DFT results

[PBEsol] ordered Mg0.75Zn0.25O (P3m1), -1.5% equibiaxial strain in (11-20): mean electron effective mass = 0.30 m_e
[SevenNet-0 (machine-learned potential)] wurtzite aluminum nitride (P63mc): lowest optical phonon at the zone centre (negative if imaginary) = 221.1 cm⁻¹
[LDA] PbSiGe2 (P3m1): density of states within about 0.2 eV of the Fermi level = 0.090 states/eV per atom, shear modulus (Hill average) = 39.20 GPa, Young's modulus (Hill average) = 97.11 GPa, elastic constant C11 = 117.4 GPa, elastic constant C12 = 38.46 GPa, elastic constant C13 = 25.74 GPa
[r2SCAN] BaReO3 (Pm-3m): density of states within about 0.2 eV of the Fermi level = 0.596 states/eV per atom
[PBEsol] ordered Mg0.5Zn0.5O (I41/amd), uniaxial ε_[100] = +1%, ε_⊥ = 0: static dielectric constant = 17
[r2SCAN] copper(I) bromide (P63/mmc): calculated smallest direct gap = 0.927 eV; vs measured: CuBr (zincblende, F-43m): band gap = 3.0 eV (direct, approximate)
[PBEsol] SnWO5 (Pm) (remark: without LO-TO splitting): highest zone-center phonon frequency = 877 cm-1
[PBE] CaMn2Pb2 (I4/mmm), FM spin arrangement: volume = 25 Å³/atom
[PBE] NiPtCu6 (Fm-3m): formation energy = 0.0 eV/atom
[r2SCAN] ordered Hf0.75Ti0.25O2 (P-4m2), at the lattice parameters of Hf3ZrO8: mean electron effective mass = 1.42 m_e
[HSEsol] Mn2Sb2Te5 (P-3m1), FM spin arrangement: net magnetic moment = 1.1 μB/atom
[r2SCAN] Au5PdSn6 (P-3m1): density of states within about 0.4 eV of the Fermi level = 0.350 states/eV per atom
[PBE] TiSiO4 (P2) (remark: doubtful): mean electron effective mass = 1.84 m_e
[LDA] Ba2BiTaO6 (P4/mmm), pressure: 4 GPa: change in volume = -2.736 %
[r2SCAN] KScTi2O6 (Pmm2) (remark: doubtful): mean electron effective mass = 1.47 m_e
[PBE0] NiAs-type manganese selenide: calculated band gap = 2.5 eV; vs measured: MnSe (NaCl type, Fm-3m): band gap = 2.5 eV
[CHGNet 0.3.0 (machine-learned potential)] matlockite (PbFCl) (P4/nmm), -0.75% equibiaxial strain in (001) (remark: without LO-TO splitting): highest zone-center phonon frequency = 266 cm-1
[EAM (force field)] MgCoAu (Amm2), pressure: 2.5 GPa (remark: doubtful: it relaxed to a cell whose proportions differ from the given one's by over 8%): volume = 16 Å³/atom
[PET-MAD-S 1.6 (machine-learned potential)] CGeSi6 (P3m1): volume = 18 Å³/atom
[HSE06@PBE] MgCdZnS3 (P3m1), +1.2% equibiaxial strain in (0001): calculated smallest direct gap = 2.545 eV
[PET-OMat-S (machine-learned potential)] HfNb2TiC4 (R3m) (remark: without LO-TO splitting): highest zone-center phonon frequency = 674 cm-1
[PBEsol] Lu2ScAlO6 (R-3): lattice constant a = 5.434 Å, lattice constant c = 13.13 Å, density = 7.681 g/cm³, mean distance to the nearest neighbour = 1.980 Å, shortest distance from O to its first shell of neighbours = 1.910 Å, longest distance from O to its first shell of neighbours = 2.392 Å
[r2SCAN] cubic Laves phase ZrV2 (remark: without LO-TO splitting): highest zone-center phonon frequency = 223 cm-1
[SevenNet-l3i5 (machine-learned potential)] hexagonal perovskite rubidium nickel chloride, -1.5% equibiaxial strain in (0001) (remark: without LO-TO splitting): highest zone-center phonon frequency = 282 cm-1